Simulation summary

According to PBEsol, Sr2RuSnO6 (C2/m) (+1% [100] uniaxial strain) has a theoretical band gap Eg of 0.00 eV.